Y5Al2O2 [Imma] | r2SCAN meta-GGA | r2SCAN electron-phonon resistivity at 300 K in the lowest-resistivity direction, including any SOC correction 86.27 μΩ-cm
Sc₅P₂S₄ [C2/m], spin-orbit: if heavy | r2SCAN meta-GGA | r2SCAN electron-phonon resistivity at 300 K in the lowest-resistivity direction, including any SOC correction 24.95 μΩ-cm | maximum-to-minimum directional resistivity ratio from r2SCAN with any spin-orbit coupling correction 1.15 | ρph(77 K) from Ziman's formula (r2SCAN, with any SOC correction) 2.23 μΩ-cm | d ln ρe-ph/dT at T = 300 K (r2SCAN, SOC-corrected where applicable) 0.407 % per K | τ_Drude (300 K, r2SCAN, SOC-corrected where applicable) 20.3 fs | plasma frequency ωp (r²SCAN, with any spin-orbit correction) 3.02 eV
SrMg2Ag4 [I4/mmm] | r2SCAN meta-GGA | r2SCAN electron-phonon resistivity at 300 K in the lowest-resistivity direction, including any SOC correction 10.83 μΩ-cm
C16 Zr₂Ni | r2SCAN meta-GGA | r2SCAN electron-phonon resistivity at 300 K in the lowest-resistivity direction, including any SOC correction 78.11 μΩ-cm
Zr₃ZnO [Cmcm] | r2SCAN meta-GGA | r2SCAN electron-phonon resistivity at 300 K in the lowest-resistivity direction, including any SOC correction 28.10 μΩ-cm
Cu2Zn [P-3m1] | r2SCAN meta-GGA | r2SCAN electron-phonon resistivity at 300 K in the lowest-resistivity direction, including any SOC correction 3.04 μΩ-cm
Ru₅Rh₃ [Pmm2] | r2SCAN meta-GGA | r2SCAN electron-phonon resistivity at 300 K in the lowest-resistivity direction, including any SOC correction 10.09 μΩ-cm
Pr₄SiSe₃ [I4/mmm] | r2SCAN meta-GGA | r2SCAN electron-phonon resistivity at 300 K in the lowest-resistivity direction, including any SOC correction 23.65 μΩ-cm
Mg2RuSi2 [C2/m] | r2SCAN meta-GGA | r2SCAN electron-phonon resistivity at 300 K in the lowest-resistivity direction, including any SOC correction 23.45 μΩ-cm
Ca₄RhIn [F4̄3m], spin-orbit: if heavy | r2SCAN meta-GGA | r2SCAN electron-phonon resistivity at 300 K in the lowest-resistivity direction, including any SOC correction 84.87 μΩ-cm | maximum-to-minimum directional resistivity ratio from r2SCAN with any spin-orbit coupling correction 1.00 | ρph(77 K) from Ziman's formula (r2SCAN, with any SOC correction) 17.93 μΩ-cm | d ln ρe-ph/dT at T = 300 K (r2SCAN, SOC-corrected where applicable) 0.344 % per K | τ_Drude (300 K, r2SCAN, SOC-corrected where applicable) 15.1 fs | plasma frequency ωp (r²SCAN, with any spin-orbit correction) 1.95 eV
CrB-type vanadium monoboride | r2SCAN meta-GGA | r2SCAN electron-phonon resistivity at 300 K in the lowest-resistivity direction, including any SOC correction 8.86 μΩ-cm
Ti₅C₃As₂ [R3̄m] | r2SCAN meta-GGA | r2SCAN electron-phonon resistivity at 300 K in the lowest-resistivity direction, including any SOC correction 50.24 μΩ-cm
Zr₂Ni₃ [Cmcm], spin-orbit: if heavy | r2SCAN meta-GGA | r2SCAN electron-phonon resistivity at 300 K in the lowest-resistivity direction, including any SOC correction 42.36 μΩ-cm | maximum-to-minimum directional resistivity ratio from r2SCAN with any spin-orbit coupling correction 1.56 | ρph(77 K) from Ziman's formula (r2SCAN, with any SOC correction) 8.85 μΩ-cm | phonon-limited (1/ρ)(dρ/dT) at T = 300 K 0.354 % per K | τ_Drude (300 K, r2SCAN, SOC-corrected where applicable) 10.1 fs | plasma frequency ωp (r²SCAN, with any spin-orbit correction) 3.11 eV
Nb2InC MAX phase [P63/mmc] | r2SCAN meta-GGA | r2SCAN electron-phonon resistivity at 300 K in the lowest-resistivity direction, including any SOC correction 20.02 μΩ-cm
Ni3Sn-type Ti₃In | r2SCAN meta-GGA | r2SCAN electron-phonon resistivity at 300 K in the lowest-resistivity direction, including any SOC correction 44.98 μΩ-cm
LaZn₂Al₂ [I4/mmm] | r2SCAN meta-GGA | r2SCAN electron-phonon resistivity at 300 K in the lowest-resistivity direction, including any SOC correction 11.51 μΩ-cm
BaZn₃Al₂ [Cmcm] | r2SCAN meta-GGA | r2SCAN electron-phonon resistivity at 300 K in the lowest-resistivity direction, including any SOC correction 27.18 μΩ-cm
Y₂AsS [R3̄m] | r2SCAN meta-GGA | r2SCAN electron-phonon resistivity at 300 K in the lowest-resistivity direction, including any SOC correction 16.05 μΩ-cm
LiTi₄N₅ [I4/m], spin-orbit: if heavy | r2SCAN meta-GGA | r2SCAN electron-phonon resistivity at 300 K in the lowest-resistivity direction, including any SOC correction 22.62 μΩ-cm | maximum-to-minimum directional resistivity ratio from r2SCAN with any spin-orbit coupling correction 1.55 | ρph(77 K) from Ziman's formula (r2SCAN, with any SOC correction) 1.80 μΩ-cm | d ln ρe-ph/dT at T = 300 K (r2SCAN, SOC-corrected where applicable) 0.469 % per K | τ_Drude (300 K, r2SCAN, SOC-corrected where applicable) 7.5 fs | plasma frequency ωp (r²SCAN, with any spin-orbit correction) 4.68 eV
DyAlGe [Cmcm] | r2SCAN meta-GGA | r2SCAN electron-phonon resistivity at 300 K in the lowest-resistivity direction, including any SOC correction 14.71 μΩ-cm
Pd4Se [P-421c] | r2SCAN meta-GGA | r2SCAN electron-phonon resistivity at 300 K in the lowest-resistivity direction, including any SOC correction 47.83 μΩ-cm
V₃Mo₅ [P4/mmm] | r2SCAN meta-GGA | r2SCAN electron-phonon resistivity at 300 K in the lowest-resistivity direction, including any SOC correction 5.48 μΩ-cm
Sc₅N₄ [I4/m], spin-orbit: if heavy | r2SCAN meta-GGA | r2SCAN electron-phonon resistivity at 300 K in the lowest-resistivity direction, including any SOC correction 21.54 μΩ-cm | maximum-to-minimum directional resistivity ratio from r2SCAN with any spin-orbit coupling correction 1.04 | ρph(77 K) from Ziman's formula (r2SCAN, with any SOC correction) 0.70 μΩ-cm | d ln ρe-ph/dT at T = 300 K (r2SCAN, SOC-corrected where applicable) 0.511 % per K | τ_Drude (300 K, r2SCAN, SOC-corrected where applicable) 25.1 fs | plasma frequency ωp (r²SCAN, with any spin-orbit correction) 2.97 eV
Y₄AsS₃ [Pm3̄m], spin-orbit: if heavy | r2SCAN meta-GGA | r2SCAN electron-phonon resistivity at 300 K in the lowest-resistivity direction, including any SOC correction 23.34 μΩ-cm | maximum-to-minimum directional resistivity ratio from r2SCAN with any spin-orbit coupling correction 1.00 | ρph(77 K) from Ziman's formula (r2SCAN, with any SOC correction) 3.85 μΩ-cm | d ln ρe-ph/dT at T = 300 K (r2SCAN, SOC-corrected where applicable) 0.360 % per K | Drude transport lifetime τtr at T = 300 K 6.74 fs | intraband plasma energy at the r2SCAN level 5.58 eV
ZrCuGe₂ [P4/nmm] | r2SCAN meta-GGA | r2SCAN electron-phonon resistivity at 300 K in the lowest-resistivity direction, including any SOC correction 19.75 μΩ-cm
V₂RuC [P6₃/mmc] | r2SCAN meta-GGA | r2SCAN electron-phonon resistivity at 300 K in the lowest-resistivity direction, including any SOC correction 32.00 μΩ-cm
ScNi₄P₂ [P4₂/mnm] | r2SCAN meta-GGA | r2SCAN electron-phonon resistivity at 300 K in the lowest-resistivity direction, including any SOC correction 32.82 μΩ-cm
Nb₄GaC₂ [P6₃/mmc], spin-orbit: if heavy | r2SCAN meta-GGA | r2SCAN electron-phonon resistivity at 300 K in the lowest-resistivity direction, including any SOC correction 14.89 μΩ-cm | maximum-to-minimum directional resistivity ratio from r2SCAN with any spin-orbit coupling correction 7.22 | ρph(77 K) from Ziman's formula (r2SCAN, with any SOC correction) 2.22 μΩ-cm | d ln ρe-ph/dT at T = 300 K (r2SCAN, SOC-corrected where applicable) 0.420 % per K | τ_Drude (300 K, r2SCAN, SOC-corrected where applicable) 18.9 fs | plasma frequency ωp (r²SCAN, with any spin-orbit correction) 3.52 eV
Sc₅SiSe₅ [Cm], spin-orbit: if heavy | r2SCAN meta-GGA | r2SCAN electron-phonon resistivity at 300 K in the lowest-resistivity direction, including any SOC correction 24.81 μΩ-cm | maximum-to-minimum directional resistivity ratio from r2SCAN with any spin-orbit coupling correction 1.39 | ρph(77 K) from Ziman's formula (r2SCAN, with any SOC correction) 3.55 μΩ-cm | d ln ρe-ph/dT at T = 300 K (r2SCAN, SOC-corrected where applicable) 0.382 % per K | τ_Drude (300 K, r2SCAN, SOC-corrected where applicable) 21.0 fs | plasma frequency ωp (r²SCAN, with any spin-orbit correction) 2.80 eV
Zr₂Ge [I4/mcm] | r2SCAN meta-GGA | r2SCAN electron-phonon resistivity at 300 K in the lowest-resistivity direction, including any SOC correction 12.26 μΩ-cm
Nb₃Ga₂ [P4/mbm] | r2SCAN meta-GGA | r2SCAN electron-phonon resistivity at 300 K in the lowest-resistivity direction, including any SOC correction 12.10 μΩ-cm
dizirconium silicide [I4/mcm] | r2SCAN meta-GGA | r2SCAN electron-phonon resistivity at 300 K in the lowest-resistivity direction, including any SOC correction 12.08 μΩ-cm